Simulation summary

[CCSD(T)//ωB97X-D3(BJ)] the gas-phase dissociative ionization e⁻ + CFBrI2 → CBrI2⁺ + F + 2 e⁻: reaction threshold energy from thermochemistry at 0 K = 11.81 eV
[CCSD(T)//ωB97X-D3(BJ)] reaction GaHF2(g) + e⁻ → GaHF⁻(g) + F(g) (remark: not checked against measurements): reaction threshold energy from thermochemistry at 0 K = 3.81 eV
[CCSD(T)//ωB97X-D3(BJ)] the gas-phase ion-pair formation e⁻ + OEt → MeCHO⁺ + H⁻ + e⁻, parent molecule: ethoxyl radical (remark: not checked against measurements; a structure keeps a stray imaginary mode): reaction threshold energy from thermochemistry at 0 K = 10.12 eV
[r2SCAN-D4//ωB97X-D3(BJ)] gas-phase ion-pair formation e⁻ + Ge(OH)(OtBu) → Ge(OH)⁺ + OtBu⁻ + e⁻ (remark: not checked against measurements): reaction threshold energy from thermochemistry at 0 K = 9.15 eV
[PBE0-D3(BJ)//ωB97X-D3(BJ)] O-atom loss on electron ionization of gaseous AsOI (products: AsI⁺ + O + 2 e⁻) (remark: not checked against measurements): reaction threshold energy from thermochemistry at 0 K = 13.26 eV
[B2GP-PLYP-D3(BJ)//ωB97X-D3(BJ)] gas-phase dissociative electron attachment e⁻ + WOCl4(NCMe) → WCl4(NCMe)⁻ + O, NCMe: acetonitrile (remark: not checked against measurements): reaction threshold energy from thermochemistry at 0 K = 4.36 eV
[B2GP-PLYP-D3(BJ)//ωB97X-D3(BJ)] gas-phase electron-impact dissociative ionization e + HfCl(NH3) → HfCl⁺ + NH3 + 2e (remark: not checked against measurements): reaction threshold energy from thermochemistry at 0 K = 8.15 eV
[PBE0-D3(BJ)//ωB97X-D3(BJ)] the gas-phase dissociative electron attachment e⁻ + BMe2Br → BMe2⁻ + Br (remark: not checked against measurements): reaction threshold energy from thermochemistry at 0 K = 4.62 eV